DFT results

At the DFT (PBEsol) level, the (100) facet of copper(II) tantalate (CuTa2O6) in P-1, #2 (7.3 Å thick layer) (remark: not the ground state) shows a magnetization M of 0.1 μ_B/atom.